- TaW2Mo [#1], species: O2: r²SCAN −ΔE_rxn for O2 uptake 8.35 eV per molecule, gravimetric O2 uptake in the first step 1.6 %
- MgVOsIr [#216], species: O2: r²SCAN −ΔE_rxn for O2 uptake 11.24 eV per molecule, gravimetric O2 uptake in the first step 0.7 %
- molybdenum(IV) telluride [#155], species: O2: r2SCAN+D4 −ΔE_rxn for O2 uptake 5.52 eV per molecule, gravimetric O2 uptake in the first step 9.1 %
- Ti3VIr2O [#227], species: O2: r²SCAN −ΔE_rxn for O2 uptake 9.97 eV per molecule, gravimetric O2 uptake in the first step 0.9 %